{"formula": "bulk solid phase of ZnCl2", "sg": "Pna21", "case": "etch reaction ZnCl2(s) + 2 PEt3(g) → ZnCl2(PEt3)2(g)", "xc": "RPBE//r2SCAN+rVV10", "remark": "only r2SCAN+rVV10 has a lab check's verdict", "overall reaction energy, normalized per atom removed [eV]": -0.77}